Computed values

[PBEsol] Mg2ZrO4 (space group C2/m), (010) surface, 5.0 Å film: γ_surf = 1.66 J m-2
[HSE06] tetragonal SnSc₈Sb₅ (space group #82), neutral argon interstitial, supercell size: 28 atoms: density of electronic states g(E) within roughly 0.4 eV on either side of the Fermi level = 0.713 states/eV per atom
[r²SCAN] tetragonal silver gallium telluride (space group #115), neutral silver vacancy defect, supercell size: 32 atoms: mean radial shift ⟨Δr⟩ of the defect's first neighbours (negative if inward) = -0.198 Å, greatest distance moved by any host atom = 0.220 Å
[r²SCAN] tetragonal Al₅CoRh₄ (space group #123), (101) facet, 11.6 Å slab: ⟨dNN⟩ = 2.477 Å, separation of the film's two opposite outermost atomic planes = 10.78 Å, smallest interatomic separation = 2.349 Å
[HSE06+D3(BJ)] monoclinic RhNb₂S₆ (space group #12), freestanding sheet, 2-layer (remark: doubtful): workfunction = 6.30 eV
[r²SCAN] monoclinic CaRbBrI₂ (space group #11): electron effective mass m* = 0.76 m_0
[HSE06] monoclinic Nb₂PdS₆ (space group #12), neutral hydrogen interstitial, supercell size: 27 atoms: density of electronic states g(E) within roughly 0.4 eV on either side of the Fermi level = 0.126 states/eV per atom
[r²SCAN+SOC] Na2AgPbCl6 (space group R3): density of electronic states g(E) within roughly 0.4 eV on either side of the Fermi level = 0.263 states/eV per atom
[SevenNet-0 (machine-learned potential)] KNaLi2Ti2Cr2Se8 (space group C2/m): volume = 20.9 A^3/atom
[r²SCAN] Zn3SSe2 (space group Cc), I substituting for S, 1 in 6: calculated largest spacing between adjacent energy levels near the Fermi level = 1.944 eV, calculated HOMO-LUMO gap = 0.000 eV
[mBEEF] monoclinic Al₂Au₄CaSr (space group #12) (remark: doubtful: it includes the strain energy of another functional's geometry): ΔHf = -0.80 eV per atom
[SCAN+rVV10] tetragonal Zn₂AgPt₂ (space group #127), (100) facet, 7.3 Å slab: density of electronic states g(E) within roughly 0.2 eV on either side of the Fermi level = 0.271 states/eV per atom
[HISS] monoclinic Pt₃Sr (space group #12), silver-for-platinum substitution (site 2 of 3), 1 out of 27: density of electronic states g(E) within roughly 0.4 eV on either side of the Fermi level = 0.411 states/eV per atom
[BEEF-vdW] hexagonal Cd₂Th (space group #191), (112̄0) facet, 7.5 Å slab (remark: doubtful): density of electronic states g(E) within roughly 0.2 eV on either side of the Fermi level = 1.182 states/eV per atom
[PBEsol] orthorhombic Al₂InNP₂ (space group #44), (100) facet, 9.4 Å slab: ionization potential = 5.54 eV
[r²SCAN] cubic copper nitride (space group #221), silver-for-copper substitution, 1 out of 24: ΔE_sub = 0.82 eV
[LDA] chalcopyrite ZnSiSb₂, (110) facet, 12.8 Å slab: electron affinity χ = 4.69 eV
[PBEsol] trigonal Sn₂Ti₆O (space group #164), (0001) facet, 14.2 Å slab: γ_surf = 1.98 J m-2
[r²SCAN] MnP-type tungsten phosphide, (010) facet, 8.1 Å slab: γ_surf = 2.17 J m-2
[r²SCAN] CaLaPt4In2 (space group P-6m2), Ag substituting for Pt (next to 3 Ca, 3 In, 1 La and 4 Pt), 1 in 16: lattice parameter a = 4.614 Å, c-axis lattice parameter = 9.256 Å, average distance from the impurity site to the 11 nearest atoms = 3.020 Å, lattice volume change on a per-atom basis = 0.836 %
[r²SCAN] tetragonal MgBa₂F₆ (space group #139), (100) facet, 4.0 Å slab: γ_surf = 0.47 J m-2
[LDA] tetragonal RbCl₂ (space group #139), (100) facet, 9.0 Å slab: electron affinity χ = 3.79 eV
[PBEsol] monoclinic HfCs₂Cl₄Br₂ (space group #12) (remark: doubtful): electron effective mass m* = 1.87 m_0
[HSE06] trigonal In₄Ag₂Au₃ (space group #156), (112̄0) facet, 6.7 Å slab: workfunction = 4.24 eV
[rev-vdW-DF2] AsSeCl (space group P21/m), sheet, 1 layer: cleaving energy = 0.25 J m-2
[r²SCAN+D3(BJ)] tetragonal Ra₂GeO₄ (space group #139), (001) facet, 20.0 Å slab: calculated VBM–CBM gap = 2.26 eV
[SevenNet-0 (machine-learned potential)] monoclinic Al₄Mg₈Ca (space group #12), neutral calcium on the aluminum site, 26-atom supercell, elemental reference states: formation energy E_f = 0.69 eV
[HSE06] cubic CoMoTiHf (space group #216), ruthenium-for-cobalt substitution, 1 out of 8: density of electronic states g(E) within roughly 0.4 eV on either side of the Fermi level = 0.528 states/eV per atom
[rev-vdW-DF2] Ti2AsPSe8 (space group C2/m): ΔHf = -0.55 eV per atom
[PET-OMat-S (machine-learned potential)] rhombohedral InGeTe₂ (space group #166): volume = 28.8 A^3/atom
[r²SCAN] NiCuIn3 (space group P3m1), neutral Cu-on-Ni antisite, 30-atom cell, from the pure elements: formation energy E_f = 0.68 eV
[WC] rhombohedral Ag₃Rb₃As₂ (space group #166): volume = 29.0 A^3/atom